When a Zn atom (bonded to 4 O; 2.74 Å from the defect) at interstitial H (charge -1; as a hydroxyl; nearest metals Zn at 2.3 Å, Zn at 2.4 Å, Zn at 2.5 Å, Ga at 2.5 Å and Zn at 2.7 Å) in amorphous Ga-Zn-O with Ga:Zn = 1:5 is calculated with LAK on r²SCAN geometries (remark: such values missed their lab check; a learned potential made the glass; metals trap two of the electrons, and in HSE06 such forms are almost never as stable as charge +1; includes a lasting rearrangement of the glass), the quadrupole coupling C_Q of ⁶⁷Zn is 16.5 MHz.

When an O atom (neighbours Ga at 2.11 Å (which has 5 O), In at 2.16 Å (5 O), In at 2.18 Å (5 O), In at 2.20 Å (6 O); 3.09 Å from the defect) at an O vacancy (charge +2; the missing O was bonded to 1 Ga and 2 Zn; nearest metals Zn at 2.1 Å, Ga at 2.1 Å, Zn at 2.9 Å, In at 2.9 Å and Ga at 3.1 Å) in amorphous InGaZnO4 (cooled at 3 K/ps) is calculated with r²SCAN with a full core hole (remark: such values missed their lab check; a learned potential made the glass; includes a lasting rearrangement of the glass), the shift of the onset of the O K-edge absorption (relative to the same atom without the defect) is -0.65 eV and the shift of the centroid of the O K-edge absorption (relative to the same atom without the defect) is 0.01 eV.

When an O atom (bonded to 1 In, 1 Ga and 1 Zn at 1.84 to 2.10 Å) in amorphous oxide with a metal composition of In:Ga:Zn = 1:3:6 (defect-free, melt-quenched sample 7) is calculated with LAK on r²SCAN geometries (remark: such values missed their lab check; a learned potential made the glass), the quadrupole coupling C_Q of ¹⁷O is 4.40 MHz.

We ran HSE on a near-interfacial H_i defect in the SiO2-on-4H-SiC(11-20) structure (depth of 4.3 Å in amorphous SiO2 from interface 1, 1 O neighbor(s) in charge state +1, 1 Si neighbor(s) in charge state -1) (remark: one site in one model; its rebonding leaves an atom further out short of a bond; the H stays a proton, with its electrons on the stack's own atoms) and found that its net spin moment (charge state 0) is 1 μB, its length of the H atom's shortest bond, to O (charge state 0) is 0.966 Å, its intrinsic atomic orbital (IAO) charge of the H atom (charge state 0) is 0.39 e and its largest Hirshfeld spin of one atom, on Si (charge state 0) is 0.45 μB.

We ran r²SCAN ΔSCF on r²SCAN+rVV10 geometries on an F atom (bonded to Ga of the surface; F-surface Ga 1.75 Å) of reacted SF6 (split into F3S (on N), F (on N) and 2 × F (on Ga)) on clean (10-10) surface of GaN (1.01 nm⁻² coverage) (remark: its lab check passed, but had no case like this; other products may be lower) and found that its core-level F 1s binding energy (from the vacuum level of the adsorbate-free surface, calibrated to one measured line) is 688.48 eV.

When the (v_O + Si_Hf) complex in monoclinic hafnium dioxide (space group No. 14) (O site, CN = 3 (Hf), d_avg = 2.08 Å, M = 1 μB (q = -1), 0 μB (q = -2)) is calculated with DD-r²SCAN, the mass-weighted displacement ΔQ between the charge states (-1/-2) is 2.49 amu^½ Å and the largest displacement of an atom between the charge states (-1/-2) is 0.14 Å.

We ran r²SCAN ΔSCF on r²SCAN+rVV10 geometries on a surface O atom (bonded to Si, and to Ir of the adsorbate; 0.4 Å below the adsorbate-free surface's top heavy atom) beside the adsorbed product of the step O-H* + Ir(MeCp)(chd) → O-Ir(chd)* + MeCpH (chd = 1,3-cyclohexadiene) on α-cristobalite SiO2(101) slab with single (Q3) silanols at a coverage of 4.9 nm⁻² (0.61 nm⁻² coverage) (remark: its lab check passed, but had no case like this; the product may have lower forms) and found that its core-level O 1s binding energy (from the vacuum level of the adsorbate-free surface, calibrated to one measured line) is 536.80 eV, its core-level O 1s binding-energy shift (relative to the substrate's own line) is -1.18 eV, its initial-state part of the O 1s shift (relative to the substrate's own line) is -0.11 eV and its final-state (screening) part of the O 1s shift (relative to the substrate's own line) is -1.07 eV.

We ran PBEsol on r²SCAN geometries on H on O's site (1.3 Å outside the electrode's outer plane; nearest its centre are H at 0.0 Å, W at 1.9 Å and W at 2.0 Å) in a stack of W(110)/amorphous HfO2/W(110) with an excess of 6.2 O atoms nm⁻² (remark: atoms' shifts narrowly missed their lab check; one small model of the interface; the stack has a lower, rebuilt form) and found that its initial-state W 4f binding-energy shift caused by the defect (one atom 1.9 Å from the defect's centre) is -0.24 eV, its initial-state W 4f binding-energy shift caused by the defect (one atom 2.0 Å from the defect's centre) is -0.23 eV, its initial-state Hf 4f binding-energy shift caused by the defect (one atom 2.2 Å from the defect's centre) is 0.11 eV, its initial-state O 1s binding-energy shift caused by the defect (one atom 2.5 Å from the defect's centre) is 0.16 eV, its initial-state O 1s binding-energy shift caused by the defect (one atom 2.6 Å from the defect's centre) is 0.09 eV and its initial-state O 1s binding-energy shift caused by the defect (one atom 2.7 Å from the defect's centre, the lower in value of 2 sorts there) is 0.09 eV.

We ran PBEsol (partly with r²SCAN force constants) + T-matrix on Be_In in ZB indium monoarsenide (in the q = -1 charge state) (remark: not checked against measurements; the defect's scattering is probably a little low; a charged defect's resonance can depend on the cell's size; the host's gap nearly or wholly closes in this functional) and found that its lowest resonant phonon-scattering frequency (sharp or broad, from the scattering phase shifts) is 2.4 THz.

When Re_In in zinc blende indium monophosphide (total magnetic moment 1 μB for q = +1 and 0 μB for q = 0) is calculated with HISS, the mass-weighted displacement ΔQ between the charge states (+1/0) is 1.41 amu^½ Å and the largest displacement of an atom between the charge states (+1/0) is 0.04 Å.

When the etch step (*Si)2(*SiH)SnH + H(g) → (*Si)2SnH2 + *SiH• (H• breaking the Sn-Si dimer bond, from the Sn side; Sn in place of the reacting Si atom) on hydrogen-passivated Si(100)-2×1 surface with one hydrogen atom on each dimer atom (supercell cross-section 1.18 nm²) is calculated with r²SCAN+rVV10 (remark: this method missed its lab check on barriers; for an etchant aimed at that atom, though a free one may go elsewhere; no saddle was found; semilocal DFT tends to lower or remove radicals' barriers), the activation barrier (from the start of the path) is 0.00 eV.

We ran rev-vdW-DF2 on an ordered monolayer of the phosphonic acid C12H11O3P (R-PO(OH)2 → RPO3H* + ½ H2, R = biphenyl-4-yl) on pristine Ni(111) (coverage 3.85 molecules nm⁻², 2 per surface cell) (remark: this kind of calculation missed its lab check) and found that its monolayer thickness (from the uncoated surface's top atom to the molecules', not counting H) is 10.2 Å.

We ran HSE on Ge dangling bond with two Ge and one O back bonds near the Ge(001)/HfO2 interface (0.4 Å into the Ge from interface 2, the lower (001) face of Ge against HfO2, total charge 0, reaction: Ge-H → H in one of that atom's back bonds) (remark: one path at one site in one model; not checked against measurements) and found that its forward barrier is 1.52 eV, its reverse barrier is 0.59 eV and its reaction energy (final less initial state) is 0.93 eV.

We ran HSE06//r²SCAN+rVV10 on the reaction H(surface) + HBr(g) → Br(surface) + H2(g) on Ge(111):H (one H per top Ge atom) after 2.4 nm⁻² of the H is displaced by Br (1.25 nm^2 surface supercell) (remark: r2SCAN+rVV10 missed its lab check on metals) and found that its mean reaction energy (from zero up to this coverage) is -0.70 eV and its mean reaction energy (from 0.8 per nm² up to this coverage) is -0.69 eV.

We ran ωB97M-V//ωB97X-D3(BJ) on the gas-phase dissociative ionization e⁻ + MgCp(NEt2) → MgCp⁺ + NEt2 + 2 e⁻ (remark: not checked against measurements) and found that its thermochemical threshold energy at 0 K is 9.54 eV.

When the reaction H2* → 2 H* on Ru/Si-terminated CsCl-type RuSi(110) precovered with 14.4 Si per nm² (cell cross-section 0.97 nm^2) is calculated with RPBE//rev-vdW-DF2 (remark: not checked against measurements; the surface itself rearranges), the reaction energy (each species adsorbed separately) is -0.41 eV.

We ran optB88-vdW//rev-vdW-DF2 on Si2Cl6* → SiCl2SiCl3* + Cl* on Br-precovered, Si-terminated Mo3Si(110) (5.9 Br/nm²) (cell cross-section 1.35 nm^2) (remark: the same calculation in rev-vdW-DF2 missed its lab check on clean surfaces' barriers; DFT didn't follow the whole path) and found that its activation barrier from the adsorbed reactant is 1.23 eV and its energy of the transition state relative to the gas-phase reactant is 0.64 eV.

When B_P in zinc blende aluminum monophosphide (neutral defect with 2 unpaired electrons) is calculated with HSE06 (partly with r²SCAN force constants) + T-matrix (remark: not checked against measurements; leaves out scattering by the defect's spin or reorientation; rough, as its electronic state depends on the k-points; rough, as an atom is too loosely held to be harmonic), the lowest resonant phonon-scattering frequency (sharp or broad, from the scattering phase shifts) is 1.9 THz.

When solute In atoms in orthorhombic Ni2Si (dinickel silicide) (space group No. 62) (chemical-potential range limited by precipitation of the pure elements or by vacancies forming spontaneously, without other compounds as competing phases) is calculated with r²SCAN (remark: not checked against measurements), the equilibrium activation energy of diffusion as an interstitial, from its most stable site (Ni-rich) is 6.60 eV and the equilibrium activation energy of diffusion as an interstitial, from its most stable site (Si-rich) is 5.02 eV.

When CH2 on N's site in free-standing monolayer h-BN is calculated with HSE (remark: the same atoms are lower as another defect; a lower bound, as the guest's own compounds aren't counted; not checked against measurements), the formation energy when neutral (B-rich, with C from graphite and H from H2 gas) is 2.27 eV and the formation energy when neutral (N-rich, with C from graphite and H from H2 gas) is 4.94 eV.

When perovskite SrTiO3 with 4 Sr replaced by Ca in a supercell of 8 formula units (single SQS, (111) film under +2% biaxial strain, space group P1) is calculated with LDA (remark: not checked against measurements; the perovskite cell's tilts and polarity may come from its cation order), the strain energy relative to the stress-free cell is 51.5 meV per formula unit.

When subsurface interstitial P under the stepped Ru(10-15) surface (1.0 P atoms/nm², most stable site 2.15 to 4.3 Å deep) is calculated with rev-vdW-DF2 (remark: this method missed its lab check on pure metals; metastable, as a structure with a displaced host atom lies over 1 eV lower), the absorption energy (P taken from gaseous PH3 minus 3/2 H2, negative if exothermic) is 3.33 eV and the energy relative to P on the surface is 6.34 eV.

When the rupture of the Si–N linkage of Si(NH2)3–NHSiF3 (a molecular model of silicon nitride) by HF and H3O⁺ acting together in water (associative route in 1 M pre-associated etchant with 3 extra explicit solvent waters) is calculated with ωB97M-V/SMD//B3LYP-D4 (remark: this method missed its lab check; no saddle was found, so a constrained structure stands in for it), the Gibbs energy of the first transition state relative to the separated reactants (Si-F forms and 2 H transfers, 25 °C) is -16.0 kJ/mol.

When an O atom (neighbours Ga at 1.91 Å (which has 4 O), Ga at 1.92 Å (4 O), In at 2.26 Å (5 O); 1.64 Å from the defect) at an O vacancy (charge +2; the missing O was bonded to 3 Ga; nearest metals Ga at 1.9 Å, Ga at 2.1 Å, Ga at 2.4 Å, Ga at 3.1 Å and In at 3.3 Å) in amorphous In-Ga-O with In:Ga = 1:2 is calculated with r²SCAN ΔSCF (remark: not checked against measurements; a learned potential made the glass; without the cell's charged background, about 0.2 eV higher per unit of positive charge), the core-level O 1s binding-energy shift (relative to its element's mean in the defect-free film) is 0.82 eV.